MoCu2B4 (Immm), +0.75% uniaxial strain along [010]
functional: PBEsol
electronic density of states near the Fermi level (within about 0.2 eV): 0.561 states/eV per atom
strain energy per atom: 0.323 meV atom⁻¹
uniaxial stress (tension positive): 1.733 GPa

La4CoBi2 (Cmmm, #65)
functional: HSE06
electronic density of states near the Fermi level (within about 0.2 eV): 0.559 states/eV per atom
ΔE relative to I4/mmm: 72.60 meV atom⁻¹

HfPd6Sn (P4/mmm), on the lattice of HfRh6Sn
functional: HSE06
electronic density of states near the Fermi level (within about 0.2 eV): 0.151 states/eV per atom

MoTiSe4 (Cmmm, #65)
functional: OFR2
electronic density of states near the Fermi level (within about 0.2 eV): 0.762 states/eV per atom

U2Pt2In (P4/mbm, #127)
functional: LDA
remark: not the ground state
electronic density of states near the Fermi level (within about 0.2 eV): 2.844 states/eV per atom
DOS spin polarization near EF: 68.03 %
maximum site-projected spin moment: 1.417 μ_B

LaPtAuAl2 (P4/nmm, #129)
functional: r2SCAN
electronic density of states near the Fermi level (within about 0.2 eV): 0.568 states/eV per atom

MoZn5 (P-62m, #189)
functional: r2SCAN
electronic density of states near the Fermi level (within about 0.2 eV): 0.433 states/eV per atom
GH: 50.26 GPa
Young's modulus E in the Hill approximation: 132.7 GPa
elastic stiffness coefficient c11: 166.5 GPa
elastic stiffness coefficient c12: 104.3 GPa
elastic stiffness coefficient c13: 83.15 GPa

Nb2PtAl3 (R-3m, #166)
functional: WC
electronic density of states near the Fermi level (within about 0.2 eV): 0.497 states/eV per atom

C15 LaOs2
functional: LDA
electronic density of states near the Fermi level (within about 0.2 eV): 1.275 states/eV per atom
elastic stiffness coefficient c11: 200.7 GPa
elastic stiffness coefficient c12: 213.8 GPa
elastic stiffness coefficient c44: 9.23 GPa

CsCl-type plutonium monosulfide
functional: PBEsol
electronic density of states near the Fermi level (within about 0.2 eV): 1.923 states/eV per atom
average vF: 1.125 10⁵ m/s
DOS spin polarization near EF: 88.52 %
GH: 51.92 GPa
Young's modulus E in the Hill approximation: 132.5 GPa
elastic stiffness coefficient c11: 168.7 GPa

Zr5NiZn4 (P4/mmm, #123), (001)-plane biaxial strain: +0.8%
functional: PBEsol
remark: doubtful: the average over energy may be far from the value at the Fermi level itself, and can even change the other way
electronic density of states near the Fermi level (within about 0.2 eV): 0.753 states/eV per atom

TiCo7 (P-6m2), +1.5% biaxial strain in the (0001) plane
functional: PBEsol
remark: doubtful
electronic density of states near the Fermi level (within about 0.2 eV): 1.092 states/eV per atom
DOS spin polarization near EF: -57.50 %
maximum site-projected spin moment: 1.539 μ_B
strain energy per atom: 6.451 meV atom⁻¹
average in-plane normal stress (+ tensile, − compressive): 6.162 GPa

PdO2F5 (P1, #1)
functional: rev-vdW-DF2
electronic density of states near the Fermi level (within about 0.2 eV): 0.708 states/eV per atom

Ru2AgSn4 (R-3m, #166)
functional: r2SCAN
electronic density of states near the Fermi level (within about 0.2 eV): 0.532 states/eV per atom

A15 V3Co, ε_[001] = -3%, uniaxial
functional: LDA
electronic density of states near the Fermi level (within about 0.2 eV): 0.826 states/eV per atom

V3Co7 (C2/m, #12), (100)-plane biaxial strain: +0.5%
functional: PBEsol
electronic density of states near the Fermi level (within about 0.2 eV): 0.978 states/eV per atom
strain energy per atom: 0.812 meV atom⁻¹
average in-plane normal stress (+ tensile, − compressive): 2.453 GPa